Calculated properties

| Compound | Symmetry | System | Functional | E_vac − E_F [eV] |
|---|---|---|---|---|
| tetragonal NiPt8 | I4/mmm, tetragonal | (100)-oriented surface, outermost layer NiPt2, subsurface 3 Pt | DFT (r2SCAN) | 4.97 |
| orthorhombic TiW5 | Cmmm, orthorhombic | (010)-oriented surface, outermost layer 2 W, subsurface 2 W | DFT (r2SCAN) | 4.07 |
| Ba7TeSe5 | Cmcm | (001) surface, ending in half a plane of BaTe over Ba | r2SCAN+rVV10 | 2.37 |
| Ag2HgGeTe2Se2 | Fmm2 | (001) surface, ending in half a plane of Ag over 2 Te | r2SCAN+rVV10 | 4.37 |